Calculated properties

crystal  symmetry  system  functional  average distance from each atom to its closest neighbor [angstrom]  out-of-plane distance between the outermost atoms [angstrom]  average interlayer spacing [angstrom]
NbNBr  P3m1, trigonal  nanosheet, 2 layers  PBE+D3(BJ)  2.278  8.240  5.520